Computed values

Within r²SCAN, Ag2 Ba1 Mg1 [R3m] is found to have a number of 5p electrons per barium atom in filled states of 6.0, a barium 5p band centre (filled states only, Fermi level at zero) of -14.55 eV, a number of 4d electrons per silver atom in filled states of 9.9 and a silver 4d band centre (filled states only, Fermi level at zero) of -5.01 eV.

Cl1 Mn1 O6 Se2 Sm1 [P-1] was studied in r2SCAN+U, where its number of 3p electrons per chlorine atom in filled states equals 5.6, its Cl 3p-band center vs. VBM (occupied states) equals -2.30 eV, its number of 2p electrons per oxygen atom in filled states equals 4.9 and its O 2p-band center vs. VBM (occupied states) equals -3.38 eV.

Within r2SCAN+U, Ba1 Cu1 O3 Sr1 [C2/m] is found to have a number of 5p electrons per barium atom in filled states of 5.8, a Ba 5p-band center vs. VBM (occupied states) of -11.30 eV, a number of 3d electrons per copper atom in filled states of 9.3, a Cu 3d-band center vs. VBM (occupied states) of -3.90 eV, a number of 2p electrons per oxygen atom in filled states of 5.3 and an O 2p-band center vs. VBM (occupied states) of -1.98 eV.

Cl2 In2 O5 Sb2 [P-1] was studied in r2SCAN+rVV10, where its number of 5p electrons per antimony atom in filled states equals 1.6, its Sb 5p-band center vs. VBM (occupied states) equals -3.07 eV, its number of 2p electrons per oxygen atom in filled states equals 5.0, its O 2p-band center vs. VBM (occupied states) equals -2.69 eV, its number of 3p electrons per chlorine atom in filled states equals 5.4 and its Cl 3p-band center vs. VBM (occupied states) equals -1.98 eV.

Within r²SCAN, As2 Mn4 Sc1 [P4_2/mnm] is found to have a number of 4p electrons per arsenic atom in filled states of 4.1 and an arsenic 4p band centre (filled states only, Fermi level at zero) of -4.72 eV.

Within r²SCAN, Ga3 Y5 [P4/ncc] is found to have a number of 4d electrons per yttrium atom in filled states of 1.9, an yttrium 4d band centre (filled states only, Fermi level at zero) of -1.54 eV, a number of 4s electrons per gallium atom in filled states of 1.2, a gallium 4s band centre (filled states only, Fermi level at zero) of -6.23 eV, a number of 4p electrons per gallium atom in filled states of 2.6 and a gallium 4p band centre (filled states only, Fermi level at zero) of -1.64 eV.

Within r2SCAN+rVV10, Ba6 Cl3 P2 Sb1 [C2/m] is found to have a number of 3p electrons per phosphorus atom in filled states of 5.0, a P 3p-band center vs. VBM (occupied states) of -0.85 eV, a number of 3p electrons per chlorine atom in filled states of 5.8 and a Cl 3p-band center vs. VBM (occupied states) of -5.03 eV.

Bi1 Mg4 [I4/m] was studied in r²SCAN, where its number of 6s electrons per bismuth atom in filled states equals 1.9, its bismuth 6s band centre (filled states only, Fermi level at zero) equals -11.50 eV, its number of 6p electrons per bismuth atom in filled states equals 4.5 and its bismuth 6p band centre (filled states only, Fermi level at zero) equals -3.39 eV.

Ba5Mg4Ga4 [I4/m] was studied in r²SCAN, where its number of 5p electrons per barium atom in filled states equals 6.0, its barium 5p band centre (filled states only, Fermi level at zero) equals -14.05 eV, its number of 4s electrons per gallium atom in filled states equals 1.7, its gallium 4s band centre (filled states only, Fermi level at zero) equals -5.69 eV, its number of 4p electrons per gallium atom in filled states equals 3.5 and its gallium 4p band centre (filled states only, Fermi level at zero) equals -1.15 eV.

Ag6 Sn6 Y1 [Immm] was studied in r²SCAN, where its number of 4d electrons per yttrium atom in filled states equals 2.2, its yttrium 4d band centre (filled states only, Fermi level at zero) equals -2.49 eV, its number of 4d electrons per silver atom in filled states equals 9.8, its silver 4d band centre (filled states only, Fermi level at zero) equals -5.46 eV, its number of 5s electrons per tin atom in filled states equals 1.6 and its tin 5s band centre (filled states only, Fermi level at zero) equals -7.43 eV.

Ni1 Sn5 Y3 [P-62m] was studied in r²SCAN, where its number of 4d electrons per yttrium atom in filled states equals 2.2, its yttrium 4d band centre (filled states only, Fermi level at zero) equals -2.48 eV, its number of 3d electrons per nickel atom in filled states equals 9.0, its nickel 3d band centre (filled states only, Fermi level at zero) equals -1.93 eV, its number of 5s electrons per tin atom in filled states equals 1.4 and its tin 5s band centre (filled states only, Fermi level at zero) equals -7.67 eV.

Within r²SCAN, ZnAs2O4 [P42/mbc] is found to have a number of 3d electrons per zinc atom in filled states of 9.9, a Zn 3d-band center vs. VBM (occupied states) of -4.49 eV, a number of 4s electrons per arsenic atom in filled states of 1.4, an As 4s-band center vs. VBM (occupied states) of -7.21 eV, a number of 4p electrons per arsenic atom in filled states of 1.7 and an As 4p-band center vs. VBM (occupied states) of -3.95 eV.